Computed values

| crystal | symmetry | functional | remark | result |
|---|---|---|---|---|
| Fm-3m nickel(100) on top of R-3m boron suboxide (01-12) | - | r²SCAN+rVV10 | this method failed a lab check: work of separation | work of interfacial separation 3.54 J/m2 |
| (20-21) Y2Ga7 surface | P-3m1, #164 | r²SCAN | - | E_vac − EF 3.89 eV |
| Pm-3m YPt3(100) on top of Pm-3m Cu3Au(100) | - | r²SCAN+rVV10 | - | work of interfacial separation 4.02 J/m2; smallest cross-interface atomic separation 2.55 Å; contact potential difference Φ(YPt3) − Φ(Cu3Au) 0.548 eV |
| ScNiP | Pnma, #62 | r²SCAN | - | B0 158 GPa |
| Cmcm BaPd(010) on top of P63/mmc tungsten disulfide (0001) | - | r²SCAN+rVV10 | - | smallest cross-interface atomic separation 3.13 Å; interface dipole potential -2.23 eV |
| Fm-3m CdO(100) on P4mm BaTiO3(110) | - | r²SCAN+rVV10 with HSE06 band edges | - | hole barrier from CdO into BaTiO3 0.176 eV; electron barrier from BaTiO3 into CdO -2.23 eV |
| Ibam silicon disulfide (010) on top of P63/mmc molybdenum diselenide (0001) | - | r²SCAN+rVV10 | - | work of interfacial separation 0.206 J/m2; smallest cross-interface atomic separation 3.66 Å; interface dipole potential -0.0973 eV |
| 4H-SiC with an a-Hf0.7Ca0.3O1.7 overlayer | - | dielectric-dependent PBE0 | a learned potential made the glass | calculated insulator band gap 6.32 eV |